According to DFT-r2SCAN, KHg2RhF8 in P2/m has an energy spacing of the two uppermost valence bands of 0.00 eV.
At the r2SCAN+rVV10 level, C15H14N3O2Pd in P-1 shows a mean net atomic charge of N from Bader analysis of -0.46 e, a mean net atomic charge of H from Bader analysis of 0.06 e, a mean net atomic charge of Pd from Bader analysis of 0.51 e, a mean net atomic charge of C from Bader analysis of 0.16 e and a mean net atomic charge of O from Bader analysis of -1.18 e.
At the DFT-r2SCAN level, CrRhAs2 in Pmc2_1 shows a DOS at the Fermi level of 0.38 per eV per atom.
According to DFT-r2SCAN, Hf4AuGa3 in Pmm2 has a Ga–Ga nearest-neighbor distance of 2.53 Å, a minimum gold–gallium bond distance d_min of 2.60 Å and a minimum hafnium–gallium bond distance d_min of 2.75 Å.
At the DFT-r2SCAN level, CoGa in P2_1 shows an orbital-resolved DOS at EF for Co 3d (eV⁻¹ per Co atom) of 0.83, an orbital-resolved DOS at EF for Ga 4s (eV⁻¹ per Ga atom) of 0.042 and an orbital-resolved DOS at EF for Ga 4p (eV⁻¹ per Ga atom) of 0.19.
According to r2SCAN shifted to the HSE06 gap, Ra4Cu2Sc2O9 in Fmmm has a refractive index along the a axis at 589 nm of 2.00, an index of refraction for b-polarized light (589 nm) of 3.07 and a refractive index for 589 nm light polarised parallel to the c-axis of 2.44.
At the r2SCAN+rVV10 shifted to the HSE06 gap level, CsCa2Br5 in Immm shows a lowest photon energy with direct absorption coefficient α_dir ≥ 1 μm⁻¹ of 5.72 eV, a calculated excess of the optical onset over the energy gap of 0.52 eV, a lowest photon energy with direct absorption coefficient α_dir ≥ 10 μm⁻¹ of 5.97 eV, an α at 589 nm (direct transitions only) of 0.00 per μm and a η_max of an ideal 0.5 μm thick solar cell (direct transitions only) of 0.0 %.
According to r2SCAN+rVV10, AuSe6Br2 in P-1 has a hole mass 7° off [10−1] of 0.80 m0, a hole mass 22° off [1−11] of 2.6 m0 and a hole mass 21° off [110] of 9.4 m0.
At the DFT-r2SCAN level, Ti4NbN4 in I4/m shows a minimum titanium–nitrogen bond distance d_min of 2.07 Å and a minimum niobium–nitrogen bond distance d_min of 2.16 Å.
According to DFT-r2SCAN, Sc5NbZn4 in P4/mmm has an imaginary part of the dielectric constant due to interband transitions at 0.5 eV of 50, an imaginary part of the dielectric constant due to interband transitions at 0.75 eV of 24, an imaginary part of the dielectric constant due to interband transitions at 1 eV of 17, an imaginary part of the dielectric constant due to interband transitions at 1.25 eV of 15, an imaginary part of the dielectric constant due to interband transitions at 1.5 eV of 17 and an imaginary part of the dielectric constant due to interband transitions at 2 eV of 16.
At the DFT-HSE06 level, KNaCrO4 in P3m1 shows a calculated minimum vertical gap between the valence and conduction bands of 4.50 eV and a calculated electronic band gap Eg with SOC included of 4.45 eV.
At the DFT-r2SCAN level, Sr2Pt4AuSn3 in P-4m2 shows a mean net atomic charge of Sr from Bader analysis of 1.47 e, a mean net atomic charge of Pt from Bader analysis of -1.07 e, a mean net atomic charge of Au from Bader analysis of -0.43 e and a mean net atomic charge of Sn from Bader analysis of 0.59 e.
At the DFT-r2SCAN level, La6Ag2O in P2_1/c shows an orbital-resolved DOS at EF for La 5d (eV⁻¹ per La atom) of 0.97, an orbital-resolved DOS at EF for La 4f (eV⁻¹ per La atom) of 0.097, an orbital-resolved DOS at EF for Ag 4d (eV⁻¹ per Ag atom) of 0.055 and an orbital-resolved DOS at EF for O 2p (eV⁻¹ per O atom) of 0.046.
According to DFT-r2SCAN, MAX-phase Hf2GeC has an E_form of -0.9 eV atom⁻¹.
At the DFT-r2SCAN level, Sc3AgGa2 in P4/mmm shows a CIE L* of 79, an a* of 1, a CIELAB b* (+ yellow, − blue) of 5 and a C* of 5.
At the r2SCAN+U level, Sr2HfVO6 in C2/m shows an AFM ordering temperature (TN) of 23 K, a TMF of 36 K, a Weiss temperature θW of -28 K, an energy span of the magnon dispersion of 21 meV, a highest magnon speed of 11 km/s and a lowest spin-wave speed c_min of 2.2 km/s.
At the DFT-r2SCAN level, VRhIrZn in F-43m shows an E_form of -0.5 eV atom⁻¹.
According to DFT-r2SCAN, Ni2Cu5Ga in Pbam has a plasma energy of 4.74 eV, a Fermi velocity vF (rms) of 6.07 ×10⁵ m/s, a resistivity–mean free path product (ρλ) of 14.6 ×10⁻¹⁶ Ω m², a lowest Drude plasma frequency of 4.42 eV, a largest principal plasma frequency of 5.08 eV and a resistivity × MFP along the best axis of 12.9 ×10⁻¹⁶ Ω m².
According to DFT-r2SCAN, RbBO2 in R-3c has a density-of-states mass of conduction electrons of 0.55 m0, an effective density of states in the conduction band at 300 K of 1e+19 cm^-3, a splitting between the lowest and second-lowest conduction bands of 2.19 eV, an effective mass of holes of 9.1 m0, a m*_DOS,h of 7.5 m0 and an effective DOS Nv (T = 300 K) of 5.2e+20 cm^-3.
According to DFT-r2SCAN, Y5Sn3C in P6_3/mcm has a resistivity × MFP, worst axis of 72.6 ×10⁻¹⁶ Ω m² and a spin polarization of the current of -19 %.
At the DFT-r2SCAN level, Pd2AuBi in Fm-3m shows a Bi 6p electron count per atom (filled states) of 3.1 and a bismuth 6p band centre (filled states only, Fermi level at zero) of -4.12 eV.
According to DFT-r2SCAN, G-phase Hf6Ni16Ge7 (remark: metallic, and in good metals electrons carry most of the heat) has a B/G of 2.07, a longitudinal wave velocity of 5.45 km/s, a transverse speed of sound of 2.96 km/s, a mean sound speed of 3.30 km/s, a ΘD of 417 K and a minimum lattice thermal conductivity of 1.1 W/mK.
At the DFT-HSE06 level, Ga4V2O9 in P-3c1 shows a calculated electronic band gap of 2.5 eV.
According to DFT-r2SCAN, Al2TiO5 in Cmc2_1 has an energy spacing of the two uppermost valence bands of 0.00 eV.